## sodium chromite (NaCrO2) [No. 12], -3% biaxial strain in the (001) plane
PBEsol results
hole mass (harmonic mean over directions): 2.215 m_e
largest spin moment on one atom: 2.614 μB
energy relative to the unstrained cell: 18.00 meV/atom
mean in-plane stress, positive in tension: -9.610 GPa

## CdZn3Te4 [Cm], -1.5% biaxial strain in the (001) plane
PET-OMat-S (machine-learned potential) results
volume: 30.7 Å³ per atom